At the HSE06 level, O vacancy with added N near the amorphous HfO2/amorphous SiO2 interface (distance from interface 1 into the amorphous SiO2: 1.5 Å) (remark: one site in one model) shows a total spin moment in charge state -1 of 0.00 μB, a nearest-neighbour distance of the N atom (N–Si), q = -1 of 1.688 angstrom and an IAO-based partial atomic charge on N at total charge -1 of -1.12 e.
At the HSE06-D3(BJ) on r2SCAN+rVV10 geometries level, one Ne atom on free-standing graphene with a trivacancy (at the transition state for passing through) (remark: the spin state depends on the k-mesh) shows a magnetic moment from the integrated net spin density of 0.00 μB, a magnitude of the strongest oppositely oriented atomic moment, PAW-sphere integration of 0.14 μB and a maximum atomic magnetic moment, absolute value integrated over the PAW sphere of 0.59 μB.
According to HSE06, a near-interface Ge vacancy in SiO2/Si0.75Ge0.25(110) (Si0.75Ge0.25 pseudomorphic to Si) (2.9 Å deep in Si0.75Ge0.25 from interface 1, site coordinated by 1 Ge and 3 Si) (remark: one site in one model; the defect moves or rebonds away from this site) has a total spin moment in charge state -3 of 1 μB, a smallest Si-Ge spacing across the vacancy for defect charge -3 of 2.46 angstrom and a Hirshfeld spin population of the most spin-polarized atom, Ge, charge state -3 of 0.19 μB.
According to HSE06, H_i near the SiO2/GaN interface, both polar faces of GaN (1.8 Å into the amorphous SiO2 from interface 1, the Ga face, (0001), of GaN against SiO2, bonded to 1 O at charge +1, bonded to 1 Ga at charge -1) (remark: one site in one model) has a total spin moment in charge state +1 of 0.00 μB, a nearest-neighbour distance of the H atom (H–O), q = +1 of 0.967 angstrom and an IAO-based partial atomic charge on H at total charge +1 of 0.42 e.
According to HSE06, extra F atom at an interstitial site near the amorphous Al2O3/amorphous InGaZn4O7 interface (3.7 Å inside a-Al2O3 from interface 1, Al coordination number 1 (q = +1) and 2 (q = -1)) (remark: one site in one model) has a total spin moment in charge state 0 of 1 μB, a nearest-neighbour distance of the F atom (F–Al), q = 0 of 1.847 angstrom, an IAO-based partial atomic charge on F at total charge 0 of -0.48 e and a Hirshfeld spin population of the most spin-polarized atom, O, charge state 0 of 0.73 μB.
According to HSE06, an O vacancy with added SH near the a-Al2O3/a-InGaZnO4 interface (distance from interface 1 into the amorphous Al2O3: 0.6 Å) (remark: one site in one model; the passivant doesn't stay bonded at the defect; the defect moves or rebonds away from this site; its depth differs with its charge) has a total spin moment in charge state +5 of 0.00 μB.
At the HSE06 level, extra Cu atom at an interstitial site near the amorphous SiO2/amorphous InGaZnO4 interface (0.2 Å inside a-InGaZnO4 from interface 2, O coordination number 4 (q = +3) and 2 (q = +1)) (remark: one site in one model) shows a total spin moment in charge state +2 of 1 μB, a nearest-neighbour distance of the Cu atom (Cu–O), q = +2 of 1.810 angstrom, an IAO-based partial atomic charge on Cu at total charge +2 of 1.35 e and a Hirshfeld spin population of the most spin-polarized atom, Cu, charge state +2 of 0.75 μB.
At the HSE06 level, magnesium adatom on a free-standing trigonal-prismatic (2H) MoTe2 monolayer (remark: may be a broken-symmetry spin state; such sites, shapes and spins missed their lab check) shows a μ_spin, net, at charge -1 of 1 μB.
According to HSE06, interstitial H near the interface of amorphous Al2O3 on bixbyite In2O3(001) (1.3 Å into the bixbyite In2O3 from interface 2, bonded to 1 O at charge +1, bonded to 1 In at charge -1) (remark: one site in one model) has a total spin moment in charge state +1 of 0.00 μB, a nearest-neighbour distance of the H atom (H–O), q = +1 of 0.995 angstrom and an IAO-based partial atomic charge on H at total charge +1 of 0.36 e.
According to r2SCAN, a single In impurity atom in glassy SiOₓ with x = 1.75 (charge +3 e, most stable site in each amorphous cell, cell-averaged) (remark: the glass is a bond-switching model) has a spin moment of the whole cell (N↑ − N↓) of 0.0 μB.
At the HSE06 level, the arsenic vacancy (V_As) close to the interface of indium-terminated InAs(001) with Al2O3 (8.2 Å into the InAs from interface 2, the lower cation-terminated (001) face of InAs against Al2O3, at a site bonded to 4 In) (remark: one site in one model) shows a total spin moment in charge state +2 of 1 μB, a minimum In–In distance across the vacancy (q = +2) of 4.45 angstrom and a Hirshfeld spin population of the most spin-polarized atom, In, charge state +2 of 0.35 μB.
According to HSE06, C-for-N substitution in the outer N layer of free-standing monolayer MoSi2N4 (remark: such sites, shapes and spins missed their lab check) has a μ_spin, net, at charge -1 of 0.0 μB, a nearest-neighbor C–Si distance in charge state -1 of 1.76 angstrom and a Bader charge on C (q = -1) of -2.83 e.
According to HSE06, V_O near the a-La2O3/a-HfO2 interface (at a depth of 3.2 Å in amorphous HfO2 from interface 2, 3-fold coordinated by Hf) (remark: one site in one model) has a total spin moment in charge state -1 of 1 μB, a minimum Hf–Hf distance across the vacancy (q = -1) of 3.22 angstrom and a Hirshfeld spin population of the most spin-polarized atom, Hf, charge state -1 of 0.40 μB.
According to HSE06, intralayer Ru interstitial in free-standing monolayer 2H-WSe2 (remark: the same atoms are lower as another defect; such sites, shapes and spins missed their lab check) has a μ_spin, net, at charge +1 of 1 μB, a nearest-neighbor Ru–W distance in charge state +1 of 2.33 angstrom, a Bader charge on Ru (q = +1) of -0.02 e, a μ_spin, net, at charge 0 of 0.0 μB, a nearest-neighbor Ru–W distance in charge state 0 of 2.17 angstrom and a Bader charge on Ru (q = 0) of -0.13 e.
According to HSE06, a Si vacancy near the interface of SiO2 on 4H-SiC(1-100) (2.8 Å into the 4H-SiC from interface 1, at a site bonded to 4 C) (remark: one site in one model) has a total spin moment in charge state -4 of 0.00 μB and a minimum C–C distance across the vacancy (q = -4) of 3.29 angstrom.
At the HSE06 level, H_i near the SiO2/Al0.25Ga0.75N interface, both polar faces of Al0.25Ga0.75N (z = 3.6 Å into the a-SiO2 from interface 2, Al0.25Ga0.75N N face (000-1) against amorphous SiO2, coordination 1 O (q = +1) and 1 Ga (q = -1)) (remark: one site in one model) shows a total spin moment in charge state -1 of 0.00 μB, a nearest-neighbour distance of the H atom (H–Ga), q = -1 of 1.536 angstrom and an IAO-based partial atomic charge on H at total charge -1 of -0.17 e.